| Formula | Case | Theory | Remark | Isotropic ²⁹Si hyperfine coupling a [MHz] | Axial ²⁹Si hyperfine coupling b (A∥ = a + 2b) [MHz] |
|---|---|---|---|---|---|
| Si | Sn on a lattice site complexed with F at an interstitial site, charge 0, spin 1/2, about Cs symmetry, nucleus: Si with 4 Si at 2.33 to 2.36 Å, 5.42 Å from the atom with the most spin, mean of 2 alike | hybrid DFT (HSE06) | this charge is never the stable one; probably depends on the cell's size; the isotropic part lacks core polarization | -38.6 | -1.76 |